DFT results

bare Mo(110) surface, band of the antisymmetric deformation of CH3 bonded to N (the higher in wavenumber of 2 such; 2 modes per cell) at the reacting site after the step SiMe3(NMe2) → SiMe3* + NMe2*, in-plane cell area of 1.1 nm² by r²SCAN+rVV10 (remark: such values missed their lab check in r2SCAN+rVV10; the product may have lower forms) → harmonic frequency ω of the band's lowest-frequency mode 1466 cm-1, highest harmonic frequency in the band 1480 cm-1
fluorinated m-HfO2(-111) with 18.3 F/nm², reaction HfBr4* → Hf vacancy + HfBr4(g) at a top Hf atom (originally bonded to 6 F; already out on the surface, 6.3 Å from its lattice site), restructured surface, 1.31 nm² supercell by rev-vdW-DF2//r²SCAN+rVV10 (remark: not checked against measurements; a state may be metastable; the surface has many rebuilt forms, and lower ones may exist; the surface is metastable, as it has a lower form) → ΔE_des of the etch product 1.79 eV
B1 lead(II) selenide, Ru interstitial (Ru_{i}) by HSE06 hybrid DFT (remark: a lower state may be missing; spin-orbit coupling matters here, and is left out; less sure for a partly filled d or f shell; a charge may not be stable; this method missed its lab check) → ε(3+/2+) − Ev 0.02 eV, Ec − ε(3+/2+) 0.70 eV, ε(2+/+) − Ev 0.19 eV, Ec − ε(2+/+) 0.53 eV
RuAl(110) slab with Al/Ru termination and an AlCl adsorbate layer, in-plane cell area 1.01 nm² by r²SCAN+rVV10//rev-vdW-DF2 (remark: not checked against measurements; at best metastable in rev-vdW-DF2; a forced packing, past saturation; the slab's lower magnetic state isn't used) → E_ads per adsorbate at 12.8 nm⁻² (average, negative = bound) -2.79 eV